Simulation summary

DD-PBE0 on HSE06 geometries run on wurtzite GaN (P63mc), Ca on Ga's site next to interstitial F, charge -1, spin 1/2, about C1 symmetry, nucleus: Ga with 4 N at 1.93 to 1.97 Å, 1.97 Å from the atom with the most spin (remark: the isotropic part lacks core polarization) finished: isotropic hyperfine parameter a(⁶⁹Ga) = -73.1 MHz, ⁶⁹Ga anisotropic hyperfine parameter b (A∥ = a + 2b) = -1.89 MHz